Task: estimate the PET-MAD-S 1.6 (machine-learned potential) result for MgZr2Au [P4mm].
Answer: formation energy -0.31 eV atom⁻¹

Q: What does PET-MAD-S 1.6 (machine-learned potential) give for RbKTl2Br2Cl2 [P2/m]?
A: The formation energy is -1.64 eV atom⁻¹.

Q: What does DFT (PBEsol) give for Hf$_{2}$ZrTe$_{3}$H$_{6}$ [Cm, monoclinic]?
A: The formation energy is -0.63 eV atom⁻¹.

Task: estimate the DFT (r2SCAN) result for LiCdGaTe$_{3}$ [Cm, monoclinic].
Answer: formation energy -0.67 eV atom⁻¹

Task: estimate the PET-MAD-S 1.6+D3(BJ) (machine-learned potential) result for CsNaMg$_{2}$P$_{2}$ [P4mm, tetragonal].
Answer: formation energy -0.76 eV atom⁻¹

Task: estimate the DFT (r2SCAN) result for Cd6S2TeSe3 [Cm].
Answer: formation energy -0.73 eV atom⁻¹

Q: What does PET-MAD-S 1.6 (machine-learned potential) give for BaGe3Si [I4mm] (remark: doubtful: it relaxed to a cell whose proportions differ from the given one's by over 8%)?
A: The formation energy is -0.19 eV atom⁻¹.

Task: estimate the DFT-LDA result for AlGa$_{2}$NAs$_{2}$ [Imm2, orthorhombic].
Answer: formation energy -0.40 eV atom⁻¹

Task: estimate the r²SCAN+SOC result for Nb$_{2}$PdSi$_{2}$ [Immm, orthorhombic].
Answer: formation energy -0.70 eV atom⁻¹

Task: estimate the hybrid DFT (HSE06) result for LiPd2Au9 [P-3m1].
Answer: formation energy -0.19 eV atom⁻¹

Q: What does PET-OMAD-S (machine-learned potential) give for HfZrRu2Sb2 [P-4m2]?
A: The formation energy is -0.56 eV atom⁻¹.

Q: What does RPA@r²SCAN give for Ni2CuGa [I-4m2]?
A: The formation energy is -0.21 eV atom⁻¹.

Q: What does DFT-LDA give for Cd$_{2}$MgS$_{3}$ [P6$_{3}$mc, hexagonal]?
A: The formation energy is -0.93 eV atom⁻¹.

Q: What does PBEsol+D3(BJ) give for InGaAl4Sb6 [P3m1] (remark: doubtful: it includes the strain energy of another functional's geometry)?
A: The formation energy is -0.02 eV atom⁻¹.

Task: estimate the MACE-MPA-0 (machine-learned potential) result for Mg$_{3}$AlGaSe$_{6}$ [R3m, rhombohedral].
Answer: formation energy -0.91 eV atom⁻¹

Task: estimate the PET-MAD-S 1.6 (machine-learned potential) result for Cd$_{3}$SSe$_{2}$ [P31m, trigonal].
Answer: formation energy -0.78 eV atom⁻¹